| Formula | Space group | Case | Functional | Remark | Result |
|---|---|---|---|---|---|
| ordered Mg0.25Zn0.75O | Cm | electrons as charge carriers | r2SCAN + SOC | - | Seebeck coefficient at 900 K and a carrier concentration of 1e+18 cm⁻³ -462 μV K⁻¹; Seebeck coefficient at 900 K and a carrier concentration of 1e+19 cm⁻³ -269 μV K⁻¹; Seebeck coefficient at 900 K and a carrier concentration of 1e+20 cm⁻³ -106 μV K⁻¹ |
| CaB4O6F2 | P-1 | hole transport | HSE06 + SOC | The holes are so heavy that they may hop rather than move in bands, which the calculation assumes | Seebeck coefficient at 900 K and a carrier concentration of 1e+18 cm⁻³ 827 μV K⁻¹; Seebeck coefficient at 900 K and a carrier concentration of 1e+19 cm⁻³ 628 μV K⁻¹; Seebeck coefficient at 900 K and a carrier concentration of 1e+20 cm⁻³ 430 μV K⁻¹; Seebeck coefficient at 900 K and a carrier concentration of 1e+21 cm⁻³ 226 μV K⁻¹ |